formula, symmetry, case, theory, remark, result
BiSnSbO6, P312, "Sb-on-Sn antisite defect (Sb_Sn), in the growth that favours it most", r2SCAN with HSE06 band edges, -, formation energy with Fermi level in mid gap -0.51 eV
Cu2O, Pn-3m, Na on Cu's site next to Zn on Cu's site, r2SCAN meta-GGA, -, binding energy (positive if they attract) (Na_Cu(0) + Zn_Cu(+1) → Na_Cu–Zn_Cu(+1)) 0.13 eV; binding energy (positive if they attract) (Na_Cu(0) + Zn_Cu(0) → Na_Cu–Zn_Cu(0)) 0.24 eV; binding energy (positive if they attract) (Na_Cu(0) + Zn_Cu(-1) → Na_Cu–Zn_Cu(-1)) 0.35 eV
BaSb2F8, C2/m, "(11-1) surface plane, top layer F, then 2 F", r2SCAN+rVV10, -, filled surface states above valence top 0.16 eV; tensile surface stress averaged over directions -1.0 N/m
cadmium zinc sulfide CdZn2S3, Cc, "F dopant on a S site (F_S), site 4a at 0.14 0.09 0.39, in the growth that favours it most", r2SCAN with HSE06 band edges, -, formation energy with Fermi level at valence band top (charge +1) -0.73 eV; formation energy with Fermi level at valence band top (charge -1) 3.58 eV
tetragonal calcium tungsten oxide, -, vacant O site (Va_O), r2SCAN with HSE06 band edges, further charges may be stable, zero phonon line (electron capture at charge +2) 3.27 eV; relaxation energy (electron capture at charge +2) 1.64 eV; mean phonon energy (electron capture at charge +2) 44 meV; lower bound on the Huang Rhys factor (electron capture at charge +2) 37.4; classical barrier to nonradiative capture (electron capture at charge +2) 0.41 eV; emission peak if radiative (electron capture at charge +2) 1.63 eV
L12 NbRu3, Pm-3m, "(111) surface, ending in NbRu3 over NbRu3", r2SCAN meta-GGA, -, tensile surface stress averaged over directions 2.3 N/m
Cr3GeN, P-421m, "(110) surface plane, top layer Cr, then Cr2N2", r2SCAN meta-GGA, -, work function 3.86 eV
C19H20O, Cmc21, self-localized hole, r2SCAN+rVV10, -, trapping energy 0.07 eV; level above valence band 0.22 eV; distortion energy 0.15 eV
chalcopyrite-type zinc tin phosphide, -, vacant Zn site (Va_Zn), r2SCAN with HSE06 band edges, further charges may be stable, transition level above valence band (+2/+1) 0.21 eV; transition level below conduction band (+2/+1) 1.46 eV; transition level above valence band (+1/0) 0.52 eV; transition level below conduction band (+1/0) 1.15 eV; transition level above valence band (0/-2) 0.67 eV; transition level below conduction band (0/-2) 1.01 eV
perovskite-type LuRh3B, -, "(110) surface plane, top layer LuRhB, then 2 Rh and, on the other side, top layer 2 Rh, then LuRhB", r2SCAN meta-GGA, -, mean surface energy 2.32 J/m²; mean tensile surface stress averaged over directions 1.3 N/m
calcium manganese fluoride CaMnF6, R-3, "(01-12) surface plane, top layer F, then 2 F", r2SCAN+U, -, moment within spheres of topmost atoms (Mn) 2.43 μB
Ge, Fd-3m, "N migration by the interstitial mechanism, diamond-cubic, charge -1", HSE06 hybrid DFT, "At the lowest form or the saddle a carrier is only weakly bound, and spreads over much of the supercell", migration barrier (in all three dimensions) 0.76 eV